First-principles data

1. LaPdO4 (space group #2): HSE06 (remark: doubtful: the run may have ended in a false, metastable or unconverged electronic or spin state) N(E) within ~0.2 eV of E_F 0.224 states/eV per atom
2. TiSe (space group P-6m2): PET-OMAD-S (machine-learned potential) Hill shear modulus 87.97 GPa, Hill-averaged Young's modulus 212.2 GPa, elastic constant C11 192.6 GPa, elastic constant C12 60.07 GPa, elastic constant C13 81.00 GPa, elastic constant C33 277.2 GPa